Simulation summary

Calculations on a 2-atom Ir cluster on chlorinated monoclinic HfO2(-111), with 2.3 terminal Cl and 6.9 bridging Cl per nm² (most stable structure found, including reactions with the surface) with PBEsol (remark: the same calculation in r2SCAN+rVV10 missed its lab check; may include a change of the surface itself; it reacts with the surface, and a lower structure may well be missing) yield a binding energy per atom against isolated adatoms (positive if bound) of 0.67 eV, an energy per atom relative to the bulk metal of 2.78 eV and a binding energy per atom against free atoms (positive if bound) of 5.60 eV.

Calculations on the vapor-phase oxidative addition (OA) step RhCl(CO) + H2 → RhH2Cl(CO) with ωB97X-D3(BJ) yield an activation entropy at 298 K and 1 bar (from separated reactants, triplet path) of -91.5 J/(mol K) and a zero-point contribution to the activation enthalpy (from separated reactants, triplet path) of 5.0 kJ/mol.

Calculations on hydroxylated α-cristobalite SiO2(101) (4.9 single silanols/nm²) after adsorption of 2.5 HF/nm² (lateral cell area of 1.63 nm²) with r2SCAN+rVV10 yield a mean Bader charge before the modification (surface O bonded to 1 H of the added atoms) of -1.45 e and a mean Bader charge after the modification (surface O bonded to 1 H of the added atoms) of -1.20 e.

Calculations on the gas-phase reaction W(CF3)Cl5 → WCl5 + CF3 with ωB97M-V//PBE0-D3(BJ) (remark: spin-orbit coupling is treated only roughly) yield a bond dissociation enthalpy at 298 K of 75.5 kJ/mol, a Gibbs energy of reaction at 298 K and 1 bar of 21 kJ/mol, a Gibbs energy of reaction at 500 K and 1 bar of -16 kJ/mol and a Gibbs energy of reaction at 700 K and 1 bar of -52 kJ/mol.